{"formula": "Ga₂Fe₈Si", "sg": "C2/m", "case": "(100) face", "xc": "DFT (r2SCAN)", "work function [eV]": 4.27}